Calculated properties

## elementary step AlI3* + CoCl2* → AlClI3* + CoCl* on Al/Co-terminated CoAl(110)
harmonic transition-state theory on r2SCAN+rVV10//rev-vdW-DF2 results
remark: the same calculation in rev-vdW-DF2 missed its lab check on barriers; an adsorbate has partly split; the energy of spin polarization is rev-vdW-DF2's; close to its periodic image, so may depend on the cell's size; may be too high, as its change with spin is borrowed; only an estimate, as no saddle converged; the slab's lower magnetic state isn't used
log10 of the forward rate constant in site⁻¹ s⁻¹ at 200 °C and unit coverages: 5.2
log10 of the forward rate constant in site⁻¹ s⁻¹ at 300 °C and unit coverages: 6.7
log10 of the forward rate constant in site⁻¹ s⁻¹ at 400 °C and unit coverages: 7.7

## hydrogenated amorphous silicon carbon nitride (SiCN:H) with 39 at.% H (model composition Si36N22C28H54), one H2O molecule, at the bottleneck of one cell, ring of 13 Si, 10 C and 3 N atoms, centered 1.92 Å from the nearest atom of the unperturbed glass, shortest contact H–H 1.95 Å
transition-state theory on r2SCAN+rVV10 results
remark: not checked against measurements; the glass is a bond-switching model; for the intact gas, which may also react with the glass; uncertain by an order of magnitude or more; a real film may be far more permeable
log_10 of the 200 °C dilute-gas permeability through that cell, expressed in mol s⁻¹ m⁻¹ Pa⁻¹: -16.9
log_10 of the 400 °C dilute-gas permeability through that cell, expressed in mol s⁻¹ m⁻¹ Pa⁻¹: -16.1

## Al_Hf substitution in the TiN(001)/amorphous HfO2/TiN(001) sandwich containing 5.2 extra O per nm², 3.1 Å from the electrode's outer plane at interface 1, in the amorphous HfO2, at a site bonded to 1 N + 7 O, 8.6×10¹³ per cm²
HSE06 results
remark: one site in one model; the defect moves or rebonds away from this site; includes a wider rearrangement of the stack; a hybrid's energy for a metal is a doubtful reference; not checked against measurements
defect formation energy with EF at the electrode's Fermi level, referenced to bulk fcc Al and hcp Hf: 1.92 eV

## polar orthorhombic (Pca21) HfO2 with Ce on 12.5% of the cation sites, (111) film at 0% biaxial strain, one quasi-random Hf28Ce4O64 cell
PBEsol results
remark: not checked against measurements
εr^S (static, mean): 25.1
κ along the surface normal of the film (static, fixed strain): 25.1
direction-averaged optical permittivity: 5.50
εaa(0) at fixed strain, a being the long axis: 22.2
static relative permittivity εr along the b axis at constant strain: 27.1
ε33^S (static, polar axis c): 26.1

## amorphous In-Ga-Zn oxide (In:Ga:Zn = 1:1:2), In atom (bonded to 6 O; 3.74 Å from the defect) at an O vacancy holding one H (charge +1; as H on metal; the missing O was bonded to 1 In, 1 Ga and 2 Zn; nearest metals Zn at 2.0 Å, Zn at 2.0 Å, In at 2.2 Å, Ga at 2.5 Å and Zn at 3.4 Å)
r2SCAN results
remark: such values missed their lab check, which had only other elements; a learned potential made the glass
C_Q(¹¹⁵In): 197 MHz
η (EFG): 0.32

## free-standing TiO2(101) thin film (rutile, P42/mnm, 6 cation layers), double-sided adsorption, 5 H2O per side per (2×1) cell of 50 Å²
r2SCAN+rVV10 results
remark: not checked against measurements; some molecules are loosely bound and turn easily; sensitive to the arrangement of H; the k-mesh can miss a band edge
ionization energy (IE) on the side with the higher vacuum energy: 6.22 eV
ionization energy of the surface with the lower vacuum level: 5.95 eV
χ (face with higher E_vac): 3.83 eV
electron affinity χ at the face with the lower vacuum level: 3.56 eV
calculated band gap Eg (counting any surface states): 2.39 eV

## free-standing puckered SnSe ML with Sb at one Sn site
dielectric-dependent range-separated hybrid r2SCAN results
remark: such values missed their lab check
transition level (+/-) above Ev: 1.27 eV
transition level (+/-) below Ec: 0.92 eV
charge-state transition energy E(+1/-1) on the absolute vacuum scale: -3.81 eV

## 180° domain wall lying on (10-10) in R3c LiTaO3, ferroelectric X wall, ε1 = ε2 = +2% (axis 3 polar)
r2SCAN+rVV10 results
remark: not checked against measurements; the cell's two walls differ
domain wall energy: 80.3 mJ/m²
ΔE‡ for a one-step displacement of the whole domain wall, per wall area: 9.5 mJ/m²
lattice depinning field of the domain wall moving as a whole, 0 K: 1.4 MV/cm

## rutile TiO2 with 2 Sc for Ti and 1 O vacancy in 8 formula units, lowest arrangement found, (101) film clamped to the lattice of RuO2, space group P1, the ideal rutile cell's axes
PBEsol results
remark: not checked against measurements; undoped rutile TiO2 comes out much too soft; includes local shifts around the defects
site-averaged Ti polar displacement δa: 0.052 Å
average Ti polar off-centering along b: 0.050 Å
average polar displacement of Ti along c: 0.002 Å
ionic polarization P_ion (nominal charges): 7.7 μC/cm²

## monoclinic ZrO2, cadmium incorporated on the zirconium sublattice, lowest-energy configuration for each charge state
DD-r2SCAN results
remark: not checked against measurements
relaxation volume in charge state 0: 7.1 Å³
rate of change of formation energy with (001) in-plane biaxial tensile strain at charge 0: -158 meV/%
dE_f/dε (uniaxial stress ∥ [100], tensile ε > 0, q = 0): -78 meV/%

## H/Si(110) (H-capped everywhere but the reacting site), band of the symmetric Si-H stretch of SiH3 bonded to Si (one mode per cell) at the reacting site before the step SiH3* → SiH* + H2(g) (at two bonded surface atoms (Si-SiH3 and Si-H)), 1.3 nm² supercell
PBEsol results
⟨d⟩ of the stretching bonds: 1.501 Å

## bare (0001) face of ruthenium, reaction C5H9O2* → C4H9* + CO2 at a full inhibitor layer of pivalic acid (bound by tBuCOOH → C5H9O2* + ½ H2; 3.8 per nm²), 1.57 nm² surface unit cell
transition-state theory on r2SCAN+rVV10 results
remark: this method missed its lab check on layers' densities and losses; a higher saddle may lie on the way; other bonds change too; with estimated vibrations
Arrhenius activation energy of the forward reaction at 250 °C: 1.44 eV
log10 of the forward pre-exponential factor (in s⁻¹) at 250 °C: 13.2
log10 of the forward rate coefficient in s⁻¹ at 250 °C: -0.6
log10(k_−1/s⁻¹) for the reverse step at 250 °C: 8.6